First-principles data

| crystal | space group | case | functional | result |
|---|---|---|---|---|
| Sc2Ni2Zn | Immm | at 2 GPa | PBEsol+DMFT | largest long-lived d-shell local moment in the paramagnetic state 0.015 μ_B; max. instantaneous d moment 0.986 μ_B; quasiparticle mass enhancement factor m*/mb 1.077 |
| Cr6AgSe8 | R-3 | - | PBEsol+DMFT | largest long-lived d-shell local moment in the paramagnetic state 0.386 μ_B; max. instantaneous d moment 1.983 μ_B; quasiparticle mass enhancement factor m*/mb 1.382 |
| Sc3NiGa3Ge2 | P-62m | - | PBEsol+DMFT | largest long-lived d-shell local moment in the paramagnetic state 0.088 μ_B; max. instantaneous d moment 1.006 μ_B; quasiparticle mass enhancement factor m*/mb 1.065 |
| MoW2Se6 | P-6m2 | -0.75% isotropic strain within the (0001) plane | PBEsol+DMFT | largest long-lived d-shell local moment in the paramagnetic state 0.076 μ_B; max. instantaneous d moment 1.746 μ_B |
| Ni2Co7 | Immm | - | PBEsol+DMFT | largest long-lived d-shell local moment in the paramagnetic state 0.853 μ_B; max. instantaneous d moment 1.629 μ_B; quasiparticle mass enhancement factor m*/mb 2.176 |
| Mo3TaSe6Te2 | Cm | - | PBEsol+DMFT | largest long-lived d-shell local moment in the paramagnetic state 0.248 μ_B; max. instantaneous d moment 1.781 μ_B; quasiparticle mass enhancement factor m*/mb 1.074 |
| Zn2SbTi3O8 | R-3m | +1% isotropic strain within the (10-10) plane | PBEsol+DMFT | largest long-lived d-shell local moment in the paramagnetic state 0.347 μ_B; max. instantaneous d moment 1.341 μ_B; quasiparticle mass enhancement factor m*/mb 1.588 |
| GaRuMn2 | P4/mmm | P = 2 GPa | PBEsol+DMFT | largest long-lived d-shell local moment in the paramagnetic state 3.195 μ_B; max. instantaneous d moment 3.438 μ_B |